With PET-OMAD-S (machine-learned potential), we obtain for monoclinic cesium scandium telluride CsScTe2 (space group No. 15) a Debye temperature from elastic constants of 104.3 K.
With DFT-PBEsol, we obtain for hexagonal strontium nickel phosphide SrNiP (space group No. 187) a Debye temperature from elastic constants of 366.5 K.